Calculated properties

When the gas-phase reaction YCl2(NiPr2) → YCl2 + NiPr2 is calculated with CCSD(T)//PBE0-D3(BJ) (remark: not checked against measurements), the bond dissociation enthalpy at 298 K is 389.2 kJ/mol.